Computed values

When Fe3Pd4Cu in #123 is calculated with r2SCAN, the bulk modulus B is 177 GPa.

When K2NaCl3 in P-3m1 is calculated with HSE06, the calculated energy gap is 6.5 eV.